DFT results

Formula, Symmetry, Case, Theory, Remark, Formation enthalpy [eV per atom], measured
RuBi2FeO6, C2/m, -, DFT-PBEsol, -, -1.03, -
Mg₃ZnGe₂Si₂N₈, P1, -, DFT-PBE, doubtful: it includes the strain energy of another functional's geometry, -0.73, -
SbAlPAs, Pmm2, -, DFT-PBE, -, -0.11, -
perovskite LaScO₃, -, -, DFT-PBEsol, -, -3.63, -
SrPbHf2O6, P4/mmm, -, vdW-DF-cx, -, -3.21, -
Zn2SnSiO6, R3, -, optB88-vdW, doubtful: it includes the strain energy of another functional's geometry, -2.01, -
PbPdO₂, Imma, -, revTPSS, doubtful: it includes the strain energy of another functional's geometry, -0.80, -
ZnCu₂SnO₅, P3m1, -, rev-vdW-DF2, -, -1.05, -
LiBr, Pm3̄m, -, DFT-PBEsol, -, -1.41, "LiBr (NaCl type, Fm-3m): formation enthalpy -83.9 kcal/mol (298 K)"
WReO₆, P4/mmm, initial space group P4/mmm, DFT-PBE, doubtful: it includes the strain energy of another functional's geometry, -1.89, -
Pb₆SSe₃Te₂, Pm, -, DFT-PBEsol, -, -0.48, -
InGa₂AlSb₄, R3m, -, DFT-r2SCAN, doubtful: it includes the strain energy of another functional's geometry, -0.21, -
Hf₂GeO₆, Immm, -, DFT-PBEsol, -, -2.74, -
CsKTe, F4̄3m, -, PET-OMAD-S+D3(BJ) (machine-learned potential), -, -0.99, -
NbMo₂PtS₈, P6̄m2, -, PET-OMat-S (machine-learned potential), doubtful: it includes the strain energy of another functional's geometry, -0.60, -
Pt₃PdGeSi₃, Pm, -, r2SCAN+rVV10, doubtful: it includes the strain energy of another functional's geometry, -0.59, -
BVCSi, R3m, -, r2SCAN+rVV10, doubtful: it includes the strain energy of another functional's geometry, -0.01, -
WMoS₄, P6̄m2, -, PBE+D3(BJ), -, -0.99, -
CaIn, I4/mmm, -, DFT-PBEsol, -, -0.51, -
Li2Cr3NbO8, R-3m, -, DFT-PBE, not the ground state, -2.22, -
Zn₂SeTe, Amm2, -, DFT-PBE, -, -0.31, -
CoAg, Cmmm, -, DFT-PBEsol, -, 0.50, -
InGaBN₃, P3m1, -, PET-OMAD-S (machine-learned potential), -, -0.17, -
Ni₂V₂Ta₂O₉, P3̄c1, -, PBE+U, -, -2.48, -